Simulation summary

According to r2SCAN ΔSCF on r2SCAN+rVV10 geometries, a surface Zr atom (bonded to 7 O, and to O of the adsorbate; 1.2 Å below the adsorbate-free surface's top heavy atom) beside the adsorbed product of the step OH* + MeSO3H → O3SMe* + H2O on OH-terminated m-ZrO₂(-111) (4.5 bridging OH nm⁻²) (coverage = 0.75/nm2) (remark: its lab check passed, but had no case like this; the product may have lower forms; less sure for a transition metal in a compound) has a Zr 3d5/2 CLS relative to the substrate component of 0.46 eV, an initial-state Zr 3d5/2 chemical shift referenced to the substrate signal of 0.40 eV and a Zr 3d5/2 core-level shift from the substrate line (final-state part only) of 0.06 eV.